DFT results

AlF3 (aluminum trifluoride), Al PKA, α-AlF3, 6 F neighbours, 176-atom supercell at 0 K, PKA direction [-0.28 1 -0.72 -0.28], 24° from the closest bond direction, impact parameter 0.8 Å with the F atom 1.6 Å ahead, single trajectory at E_PKA = 74 eV; r²SCAN molecular dynamics; excess potential energy over the defect-free crystal at t = 35.96 fs 33.63 eV; excess potential energy over the defect-free crystal at t = 54.44 fs 42.19 eV; excess potential energy over the defect-free crystal at t = 80.94 fs 44.40 eV; excess potential energy over the defect-free crystal at t = 120.56 fs 42.66 eV; excess potential energy over the defect-free crystal at t = 180.64 fs 37.54 eV; excess potential energy over the defect-free crystal at t = 270.37 fs 30.80 eV
Si2N2O (disilicon dinitride oxide), Si PKA, sinoite structure, c < b < a, PKA bonded to 3 N and 1 O, 200-atom cell, 0 K, recoil along [-0.32 1 -0.84], 36° from the nearest bond direction, impact parameter 1.0 Å to the O atom 3.6 Å ahead, single trajectory at E_PKA = 61.6 eV; PBEsol on r²SCAN geometries (remark: not checked against measurements); excess potential energy ΔE_pot over the pristine lattice at the trajectory's highest-energy snapshot 42.38 eV